When interstitial Ir in monoclinic HfO2 (P21/c) (charge 0, spin 1/2, about C1 symmetry, nucleus: O with 1 Ir at 2.07 Å and 3 Hf at 2.15 to 2.20 Å, 2.07 Å from the atom with the most spin) is calculated with r²SCAN on HSE06 geometries (remark: this charge is never the stable one; in a test radical the isotropic part was over 25% off the all-electron value), the isotropic ¹⁷O hyperfine coupling a is -8.47 MHz and the axial ¹⁷O hyperfine coupling b (A∥ = a + 2b) is -1.18 MHz.